## O6 Ta1 V2 (space group P1)
r²SCAN+U results
hole effective mass at 30° from [1−11]: 12 m₀
hole effective mass at 8° from [10−1]: 32 m₀

## Cr4 O24 P6 Zn3 (space group P-1)
HSE06 results
calculated bandgap energy: 4.41 eV

## Mg3 O2 Sc9 (space group P-3m1)
r2SCAN results
avg. Bader vol. (Sc): 21.8 Å^3
avg. Bader vol. (Mg): 13.9 Å^3
avg. Bader vol. (O): 12.9 Å^3

## K3 O8 Rb1 Ru2 (space group P-3m1)
r2SCAN results
average Rb Bader charge: 0.87 e
average K Bader charge: 0.89 e
average Ru Bader charge: 2.08 e
average O Bader charge: -0.96 e